Computed values

When a vacant Ti site in amorphous TiN (unweighted average over sites) is calculated with r2SCAN meta-GGA (remark: not checked against measurements; a learned potential made the glass; sites were chosen for an easy hop of the host's atom), the Ti–vacancy exchange barrier for a neighbouring Ti atom is 1.34 eV.